Simulation summary

| Crystal | Symmetry | Method | Remark | Result |
|---|---|---|---|---|
| CoMn5S8 | F-43m | r²SCAN | - | states at the Fermi level 0.39 per eV per atom |
| cubic intermetallic NbVFe4 | F-43m, no. 216 | r²SCAN | - | bulk modulus 142 GPa |
| monoclinic Ta2Se3 (tantalum selenide) | P2_1/m, no. 11 | r²SCAN | metallic, and in good metals electrons carry most of the heat | bulk over shear modulus 1.54; longitudinal sound speed 3.70 km/s; transverse sound speed 2.18 km/s; mean sound speed 2.42 km/s; Debye temperature 264 K; minimum lattice thermal conductivity 0.60 W/(m K) |
| orthorhombic YbBiGeO5 | Pbca, no. 61 | r²SCAN | - | energy above hull 0.0 meV/atom; cohesive energy 5.05 eV/atom; density 8.04 g/cm³; formation energy with spin-orbit coupling -2.211 eV/atom |